IrO2 in P42/mnm, dissolved Be, rich limits set by the pure elements or spontaneous vacancies, ignoring other compounds; PBEsol on r2SCAN geometries (remark: the same calculation in r2SCAN missed its lab check; this route is in doubt); activation energy for Ir-vacancy-mediated diffusion at equilibrium under Ir-rich conditions, referenced to the most stable site 6.66 eV; activation energy for Ir-vacancy-mediated diffusion at equilibrium under O-rich conditions, referenced to the most stable site 4.01 eV
IrSi in Pnma, dissolved Au, rich limits set by the pure elements or spontaneous vacancies, ignoring other compounds; RPBE on r2SCAN geometries (remark: the same calculation in r2SCAN missed its lab check; this route is in doubt); activation energy for Ir-vacancy-mediated diffusion at equilibrium under Ir-rich conditions, referenced to the most stable site 4.44 eV; activation energy for Ir-vacancy-mediated diffusion at equilibrium under Si-rich conditions, referenced to the most stable site 3.11 eV